DFT results

initially bare Mo(110), then modified (added Br: 3.6 per nm²), recoil ejection of Br from the surface, kick along the outward normal to the Br atom, which has 3 Br-Mo bonds to the surface and is outermost, 0.84 nm² cell at 0 K, one trajectory after a recoil of 4.458 eV / r2SCAN molecular dynamics / upward displacement of the Br atom at 16.5 fs 0.53 angstrom / upward displacement of the Br atom at 35.34 fs 1.06 angstrom / upward displacement of the Br atom at 53.53 fs 1.50 angstrom / upward displacement of the Br atom at 79.4 fs 2.03 angstrom / upward displacement of the Br atom at 110.61 fs 2.57 angstrom / upward displacement of the Br atom at 140.23 fs 3.00 angstrom